DFT results

compound  case  theory  remark  result
amorphous SiO2 bearing F, in a rearranged configuration  one impact of a neutral 15 eV Ar atom, incident along the normal, aimed at a point 0.1 Å from the highest atom, which is F, on a line that passes 0.10 Å from F 0.8 Å above the top and 1.02 Å from Si 0.4 Å below the top, slab at 0 K  RPBE molecular dynamics  not checked against measurements; one trajectory, not a mean; a learned potential made the glass  number of the slab's bonds left broken (between the atoms that remain, after relaxing) 1; number of new bonds in the slab (between the atoms that remain, after relaxing) 2
bare (100)-oriented MgO surface  one impact of a neutral 50 eV Ar atom, incident along the normal, aimed at a point 0.1 Å from the highest Mg atom, on a line that passes 0.10 Å from Mg at the top and 0.09 Å from O 2.1 Å below the top, slab at 0 K  r²SCAN molecular dynamics  not checked against measurements; one trajectory, not a mean  number of the slab's bonds left broken 0.00
m-HfO2(-111) fluorinated to 18.3 F atoms/nm²  one impact of a neutral 50 eV Ar atom, θin = 0°, aimed 0.1 Å from the topmost atom, here F, along a line 0.08 Å from F 1.8 Å above the top and 0.69 Å from Hf in the top level, surface at 0 K  r²SCAN molecular dynamics  not checked against measurements; one trajectory, not a mean  number of the slab's bonds left broken (between the atoms that remain, after relaxing) 7; number of new bonds in the slab (between the atoms that remain, after relaxing) 8
β-Si3N4(0001) carrying 6.0 nm⁻² NH2 and 6.0 nm⁻² NH, NH2-to-Cl exchanged at 4.0 nm⁻²  one impact of a neutral 25 eV Ar atom, straight down the normal, aimed 1.45 Å off the Cl atom sitting 0.3 Å above the top and 1.65 Å off the H atom sitting 0.8 Å below the top, slab at 0 K  r²SCAN molecular dynamics  not checked against measurements; one trajectory, not a mean  number of the slab's bonds left broken 0.00
bare Mo(110) slab  one impact of a neutral 25 eV Cl atom, launched straight down at a 0 K slab, toward a spot 0.1 Å from the highest Mo atom, on a line 0.10 Å from a top Mo and 1.47 Å from another Mo 2.1 Å below the top  r²SCAN molecular dynamics  not checked against measurements; one trajectory, not a mean  number of the slab's bonds left broken 0.00
p(2×2)-reconstructed clean Si(100) with buckled dimers  one impact of a neutral 50 eV Ar atom, incident at 55° from the normal, on a line that passes 1.52 Å from Si 0.7 Å below the top and 1.34 Å from Si 1.4 Å below the top, slab at 0 K  r²SCAN molecular dynamics  not checked against measurements; not converged with the k-mesh; one trajectory, not a mean  number of the slab's bonds left broken (between the atoms that remain, after relaxing) 4; number of new bonds in the slab (between the atoms that remain, after relaxing) 6
bare (100)-oriented TiN surface  one impact of a neutral 5 eV Cl atom, impacting along the normal, in-plane distances 1.08 Å from the uppermost N and 1.12 Å from Ti 0.2 Å below the top, at 0 K  r²SCAN molecular dynamics  not checked against measurements; an atom too slow to escape was removed all the same; one trajectory, not a mean  number of the slab's bonds left broken 0.00